Computed values

r2SCAN meta-GGA gives monoclinic Y3Rh7Ge4 (#12) an unscreened Drude plasma energy of 2.47 eV, a lowest bare plasma energy over all polarisations of 2.04 eV, a lowest plasmon energy of 15.73 eV, a −ε′/ε″ (633 nm) of 0.02, a solar absorptance α_s (opaque) of 42 % and a visible light transmittance of a 10 nm film of 21 %.
r2SCAN meta-GGA predicts that tetragonal CaPd5In2 (#139) has an unscreened Drude plasma energy of 4.95 eV, a lowest bare plasma energy over all polarisations of 4.84 eV, a lowest plasmon energy of 11.02 eV, a −ε′/ε″ (633 nm) of 0.47, a solar absorptance α_s (opaque) of 39 % and a visible light transmittance of a 10 nm film of 33 %.